DFT results

Calculations on InGaZnO4:Nb (R3m) at a doping concentration of 7.7×10²⁰ cm⁻³ (6.25% of In replaced) (Ga and Zn each in their own layers, supercell of neutral dopants, lattice constants from undoped r2SCAN, 3m dopant site, SOC not included) with TASK on r2SCAN geometries (remark: not checked against measurements; another form is close in energy, and other methods may prefer it; dopant states pin the Fermi level, so the carrier count is an estimate) yield a projection of the CBM state onto Nb of 17 % and a minority-minus-majority spin splitting of the conduction band minimum (CBM) of -0.075 eV.